DFT results

Be3 Mg1 Te4 [No. 215] / LDA / mean high-frequency relative permittivity: 7.054 / isotropically averaged refractive index n(λ → ∞): 2.656 / birefringence (n_e − n_o): 0.000